| Compound | Space group | Theory | Remark | Result |
|---|---|---|---|---|
| delafossite CuScO<sub>2</sub> | R-3m | PBEsol | - | E<sub>f</sub> -2.44 eV atom⁻¹ |
| W<sub>4</sub>S<sub>5</sub>Se<sub>3</sub> | P3m1 | HISS | - | calculated band gap 0.87 eV |
| Cu2PbSeTe2 | Cmc21 | PBEsol | - | N(E) within ~0.4 eV of E<sub>F</sub> 0.635 states/eV per atom; G<sub>H</sub> 8.82 GPa; Hill-averaged Young's modulus 25.04 GPa; ν<sub>VRH</sub> 0.420; aggregate compressional wave velocity V<sub>P</sub> 3.067 km s⁻¹; shear sound speed (polycrystalline) 1.140 km s⁻¹ |
| Ge<sub>5</sub>Si<sub>3</sub> | R3m | Tersoff (force field) | without LO-TO splitting | highest phonon wavenumber at q = 0 (without LO–TO splitting) 437 cm⁻¹ |
| KHClI | Pm | HSE06 | - | calculated smallest valence-to-conduction band gap at the same k-point 4.877 eV; G<sub>H</sub> 2.50 GPa; Hill-averaged Young's modulus 6.54 GPa; ν<sub>VRH</sub> 0.307; aggregate compressional wave velocity V<sub>P</sub> 2.036 km s⁻¹; shear sound speed (polycrystalline) 1.075 km s⁻¹ |
| MgPdGa | P-6m2 | LDA | - | frequency of the lowest Γ-point optical mode (negative values denote imaginary frequencies) 75.32 cm⁻¹ |
| Bi3SbSe2Te4 | R3m | PET-OMat-S+D3(BJ) (machine-learned potential) | - | frequency of the lowest Γ-point optical mode (negative values denote imaginary frequencies) 19.59 cm⁻¹ |
| Nb<sub>2</sub>Co<sub>5</sub>Rh | I4/mmm | HSE06 | - | atomic volume 12.0 A^3/atom |